Ca$_3$BPO$_3$ (P6$_3$/mmc) by SOGGA => theoretical max. energy gap near E$_F$ 2.377 eV, theoretical occupied-unoccupied gap 2.377 eV
Ga8Te4Se3S (P1) by HSE06+D3(BJ) => theoretical max. energy gap near E$_F$ 0.841 eV, theoretical occupied-unoccupied gap 0.841 eV
Bi$_2$S$_2$Te (R3m), Ti-on-Bi substitution (next to 3 S and 3 Te), substitution level 1/14 by DFT (LDA) (remark: doubtful: the moment doesn't fit the electron count, so bands are partly filled on this k-mesh) => theoretical max. energy gap near E$_F$ 0.612 eV, theoretical occupied-unoccupied gap 0.000 eV
Rb5NaO2Te (P4/mmm), neutral Na vacancy, 36-atom cell by DFT (PBEsol) => theoretical max. energy gap near E$_F$ 0.622 eV, theoretical occupied-unoccupied gap 0.000 eV